{"compound": "monoclinic CuGa3P2S2", "space_group": "Pm", "system": "carriers: electrons", "method": "HSE06 hybrid DFT", "smallest principal electron effective mass (HSE06) [m₀]": 0.19, "largest principal electron effective mass (HSE06) [m₀]": 0.30, "assured electron DOS mass mde calculated with the HSE06 hybrid functional [m₀]": 0.22, "electron Fermi-surface complexity factor calculated with the HSE06 hybrid functional": 1, "assured n-type complexity factor calculated with the HSE06 hybrid functional": 1, "minimum vertical separation between the two lowest conduction bands near the CBM (HSE06) [eV]": 0.96}
{"compound": "monoclinic AsSe", "space_group": "P2_1/c", "system": "carriers: electrons", "method": "HSE06 hybrid DFT", "smallest principal electron effective mass (HSE06) [m₀]": 0.20, "largest principal electron effective mass (HSE06) [m₀]": 0.69, "assured electron DOS mass mde calculated with the HSE06 hybrid functional [m₀]": 0.67, "electron Fermi-surface complexity factor calculated with the HSE06 hybrid functional": 2.5, "assured n-type complexity factor calculated with the HSE06 hybrid functional": 2.5, "minimum vertical separation between the two lowest conduction bands near the CBM (HSE06) [eV]": 0.71}